Calculations on the (110) facet of CrIr intermetallic [#123] (16.8 Å thick film) with r²SCAN (remark: doubtful: the cells may be in different spin or electronic states, so their differences needn't come from the stated change) yield a density of states N(E) averaged over approximately E_F ± 0.2 eV of 0.947 states/eV per atom. Calculations on La4N2O [#166] with vdW-DF-cx yield a density of states N(E) averaged over approximately E_F ± 0.2 eV of 0.619 states/eV per atom. With r²SCAN, we obtain for the (10-10) facet of La6RhSn2 intermetallic [#189] (22.0 Å thick film) a density of states N(E) averaged over approximately E_F ± 0.2 eV of 1.006 states/eV per atom. Calculations on CaAu2AgAl2 intermetallic [#164] with rMS-RPBEl yield a density of states N(E) averaged over approximately E_F ± 0.2 eV of 0.349 states/eV per atom. With BEEF-vdW, we obtain for the (100) surface of Ta2NbGa2 [P4/mbm] (6.8 Å film) a density of states N(E) averaged over approximately E_F ± 0.2 eV of 0.841 states/eV per atom. With r²SCAN+SOC, we obtain for the (11-20) facet of Ca2BiS (calcium bismuth sulfide) [#166] (4.0 Å thick film) (remark: doubtful) a density of states N(E) averaged over approximately E_F ± 0.2 eV of 0.593 states/eV per atom. With LDA, we obtain for the (11-20) C40 niobium disilicide surface [#181] (8.7 Å thick film) a density of states N(E) averaged over approximately E_F ± 0.2 eV of 0.354 states/eV per atom. Calculations on ZrRuPdGa intermetallic [#119] with GGA-PBEsol yield a density of states N(E) averaged over approximately E_F ± 0.2 eV of 0.301 states/eV per atom, an average Fermi velocity of 6.351 10⁵ m/s, a Hill shear modulus of 65.27 GPa, an aggregate Young's modulus Y (VRH) of 175.7 GPa, an elastic modulus C11 of 236.5 GPa and an elastic modulus C12 of 168.5 GPa.